Ag₂InAsSe₄ (I4̄) | r²SCAN | formation energy -0.23 eV per atom
lanthanum cobalt aluminum oxide La₂CoAlO₆ (R3̄) | LDA (remark: doubtful: it includes the strain energy of another functional's geometry) | formation energy -3.09 eV per atom
LuCuBi₂ intermetallic (P4/nmm) | PBEsol | formation energy -0.33 eV per atom
ZnMn2SnO6 (R3), spins ferromagnetic | RPA@r2SCAN | formation energy -1.87 eV per atom